Compound	Symmetry	System	Functional	Average volume per atom [Å³ per atom]
tetragonal KMg2GaO4	I-42m, tetragonal	-	DFT-PBEsol	13.0
rhombohedral Pd3Si2	R-3m, rhombohedral	(0001) in-plane biaxial strain of +2.4%	hybrid DFT (HSE06)	14.8